DFT results

GaScN2 (P3m1) / MACE-MPA-0 (machine-learned potential) / cell volume per atom 13 Å3/atom
Be1 Cd4 Se8 Zn3 (#6) / r2SCAN+D4 (remark: doubtful: it includes the strain energy of another functional's geometry) / E_f -0.8 eV atom⁻¹
TiSiO4 (F-43m) / PBE / lowest q = 0 optical phonon frequency ν_opt (minus sign if imaginary) -29.75 1/cm
PbGe7 (P3m1) / GFN1-xTB (tight binding) / cell volume per atom 26 Å3/atom